Calculated properties

Q: What does PET-OMat-S (machine-learned potential) give for S substituting for P (next to 3 Pd) in La2PtPdP2 (P-6m2) (1 in 8)?
A: The substitutional energy is -0.3 eV.

Task: estimate the PET-OMat-S (machine-learned potential) result for Fe substituting for Al (site 3 of 8) in Ti2TaMoAl8 (Pmm2) (1 in 16).
Answer: substitutional energy 0.1 eV

Q: What does LDA give for Cd substituting for In in InGaZnO4 (R3m) (1 in 4) (remark: doubtful: it includes the strain energy of another functional's geometry)?
A: The substitutional energy is 3.0 eV.

Task: estimate the r2SCAN+SOC result for Sb replacing Ge (SbGe) in tantalum aluminum germanide Ta6AlGe (#200) (1 out of 4).
Answer: substitutional energy 0.1 eV